Q: What does RPBE on r2SCAN+rVV10 geometries give for one W atom on free-standing pristine monolayer 1H-WSe2 (remark: the same calculation in r2SCAN+rVV10 missed its lab check; a lower state that displaces an atom of the sheet isn't counted)?
A: The maximum binding energy over all sites, relative to the free atom (positive = bound) is 1.65 eV.